Crystal  Space group  Theory  Calculated lowest direct bandgap [eV]
Cs2KLaCl6  Fm-3m  HSE06  6.35